We ran GGA-PBEsol on the (11-20) surface of alpha-MoB2 [P6/mmm] (10.6 Å film) and found that its surface energy is 2.54 J/m2.
When the (100) surface of MnP-type WP [Pnma] (5.8 Å film) is calculated with SevenNet-0 (machine-learned potential), the surface energy is 1.87 J/m2.
When the trigonal CdHgTe2 (11-20) surface [P3m1] (6.9 Å thick film) is calculated with optB86b-vdW (remark: doubtful: it includes the strain energy of another functional's geometry), the surface energy is 0.28 J/m2.
We ran GGA-PBE on the rhombohedral ZnAl (11-20) surface [R-3m] (4.3 Å thick film) and found that its surface energy is 0.89 J/m2.
When the β-NaS (11-20) surface (11.1 Å thick film) is calculated with GGA-PBEsol, the surface energy is 0.43 J/m2.
We ran GGA-PBE on the monoclinic NbW2Si6 (100) surface [C2/m] (4.0 Å thick film) and found that its surface energy is 2.00 J/m2.
When the vacancy-ordered double perovskite Cs2SnBr6 (111) surface (12.5 Å thick film) is calculated with GGA-PBEsol, the surface energy is 0.07 J/m2.
We ran DFT-LDA on the rhombohedral HgGaAlO4 (11-20) surface [R3m] (4.7 Å thick film) (remark: doubtful: it includes the strain energy of another functional's geometry) and found that its surface energy is 1.04 J/m2.
When the (11-20) surface of PtAg3Cu4 [R3m] (5.4 Å film) is calculated with DFT-LDA (remark: doubtful: it includes the strain energy of another functional's geometry), the surface energy is 1.94 J/m2.
We ran PET-OMAD-S (machine-learned potential) on the tetragonal LaC2 (110) surface (8.4 Å thick film) and found that its surface energy is 0.37 J/m2.
We ran r2SCAN meta-GGA on the monoclinic GaAl5As6 (100) surface [C2/m] (20.0 Å thick film) (remark: doubtful: it includes the strain energy of another functional's geometry) and found that its surface energy is 0.62 J/m2.
We ran AM05 on the tetragonal Li2ClF (110) surface [P4/mmm] (11.8 Å thick film) and found that its surface energy is -0.06 J/m2.
When the (100) surface of CoPtGeSi [Pmn21] (8.7 Å film) is calculated with MACE-MPA-0 (machine-learned potential), the surface energy is 1.59 J/m2.
When the (110) surface of Si2N2O [Cmc21] (18.8 Å film) is calculated with PET-OMAD-S (machine-learned potential), the surface energy is 1.92 J/m2.
We ran PET-OMat-S (machine-learned potential) on the δ-Ni2Al3 (0001) surface (9.8 Å thick film) and found that its surface energy is 1.66 J/m2.
We ran r2SCAN meta-GGA on the cubic RuCuAl (110) surface [F-43m] (4.0 Å thick film) and found that its surface energy is 1.39 J/m2.